Crystal, Case, Functional, Remark, Result
"stepped silicon (001)-(2×1) surface, nonrebonded SB edge structure, all other surface sites capped by H", "reaction NH3(g) → NH2* + H* (dissociative adsorption) at two neighbouring atoms of a step's edge (bare Si and bare Si), surface supercell of 4.73 nm²", HSE06-D3(BJ)//r²SCAN+rVV10, r2SCAN+rVV10 missed its lab check on barriers; a spin crossing wasn't calculated, activation barrier (from the adsorbed state) 0.56 eV; transition-state energy (relative to the separated reactants) -0.98 eV; reverse barrier 1.47 eV
α-quartz SiO2(0001) at a coverage of 9.7 F nm⁻², "etch step (*O)SiF3 + HCl(g) → *OH + SiClF3(g) (HCl breaking the last Si-O back bond; once the site has reacted with 1 HF), in-plane cell area of 1.44 nm²", r²SCAN+rVV10, this method missed its lab check on barriers; a higher saddle may lie on the way, "activation barrier (from the adsorbed state) 1.54 eV; transition-state energy (relative to the separated reactants) 1.32 eV; reverse barrier (from the adsorbed products) 1.32 eV; overall barrier (largest rise from any state to a later one, desorption included) 1.54 eV"
clean Mo(110) surface, "reaction [CH3S]* + MoO2Cl2 → Cl* + [CH3S]MoO2Cl at a full inhibitor layer of methanethiol (bound by MeSH → CH3S* + ½ H2; 7.8 per nm²), supercell area of 1.54 nm²", optB88-vdW//r²SCAN+rVV10, "not checked against measurements; an unconfirmed saddle; the adsorbed precursor is ionized, so this holds only at about one per cell", activation barrier (from the adsorbed state) 1.86 eV
amorphous HfO2 surface bearing 6.7 OH groups per nm², "reaction Hf(NEtMe)4 → HfC12H32N4(H)* (in which the surface's O-H bond parts, with what it took from the surface in brackets; Hf(NEtMe)4 = tetrakis(ethylmethylamido)hafnium) at a full inhibitor layer of aniline (bound by aniline + OH* → C6H6N* + H2O; 4.2 per nm²), less one molecule per cell,, supercell area of 1.19 nm²", HSE06-D3(BJ)//r²SCAN+rVV10, not checked against measurements; crowded by its periodic images; one patch of a glass that a learned potential made, activation barrier (from the adsorbed state) 0.31 eV
clean Cu(111) surface, "reaction Hhfac → C5HF6O2* + H* (by C-H scission; Hhfac = hexafluoroacetylacetone (enol)), supercell area of 0.88 nm²", optB88-vdW//r²SCAN+rVV10, r2SCAN+rVV10 missed its lab check on barriers, activation barrier (from the adsorbed state) 1.34 eV; transition-state energy (relative to the separated reactants) 1.08 eV
"2×1-reconstructed Si(001), otherwise H-terminated", "reaction SiH2Cl2(g) → SiH2Cl* + Cl* (dissociative adsorption) at the two atoms of one dimer (bare Ge and bare Ge), surface supercell of 2.36 nm²", r²SCAN+rVV10, this method missed its lab check on barriers, activation barrier (from the adsorbed state) 0.29 eV; transition-state energy (relative to the separated reactants) -0.13 eV; reverse barrier 1.56 eV; overall barrier (largest rise from any state to a later one) 0.29 eV
a-Si3N4 surface bearing 4.3 NH2 groups and 4.3 NH groups per nm², "reaction N-H* + IiPr → N* and (IiPr·H)* (IiPr = 1,3-diisopropylimidazol-2-ylidene), supercell area of 2.33 nm²", r²SCAN+rVV10, this method missed its lab check on barriers; its edge-sharing tetrahedra may be unusually reactive; one patch of a glass that a learned potential made; the slab has a lower form, activation barrier (from the adsorbed state) 0.46 eV; transition-state energy (relative to the separated reactants) -0.63 eV
clean W(110) surface, "reaction MoO2(acac)2 → MoO2(acac)* + acac* (MoO2(acac)2 = bis(acetylacetonato)dioxomolybdenum), supercell area of 1.48 nm²", RPBE//r²SCAN+rVV10, r2SCAN+rVV10 missed its lab check on barriers; a higher saddle may lie on the way; other bonds change too; the adsorbed molecule has a nearly broken bond, activation barrier (from the adsorbed state) 0.48 eV
clean Pt(111) surface, "reaction Ru(C6H6)(chd) → C12H13Ru* + H* (by C-H scission; Ru(C6H6)(chd) = (benzene)(1,3-cyclohexadiene)ruthenium), supercell area of 1.07 nm²", RPBE//r²SCAN+rVV10, "r2SCAN+rVV10 missed its lab check on barriers; a lower, reacted state exists; its electronic state is in doubt; the saddle may be that of another motion", activation barrier (from the adsorbed state) 0.92 eV
fluorinated α-Al2O3(0001) with 15.3 F/nm², "ligand transfer F* + SiHCl(CH3)2 → Cl* + SiHF(CH3)2, which hands Cl to a top Al atom (originally bonded to 3 O and 3 F), cell area 1.37 nm²", HSE06-D3(BJ)//r²SCAN+rVV10, r2SCAN+rVV10 missed its lab check on barriers; a surface atom is also pulled from its site, "activation barrier (from the adsorbed state) 2.87 eV; transition-state energy (relative to the separated reactants) 2.49 eV; reverse barrier (from the adsorbed products) 0.99 eV; overall barrier (largest rise from any state to a later one, desorption included) 2.87 eV"
otherwise H-terminated Ge(111), "reaction Cl* + H* → HCl(g) (recombinative desorption) at two neighbouring top atoms (Ge-Cl and Ge-H), surface supercell of 1.25 nm²", rev-vdW-DF2//r²SCAN+rVV10, r2SCAN+rVV10 missed its lab check on barriers; no saddle was found, activation barrier 1.95 eV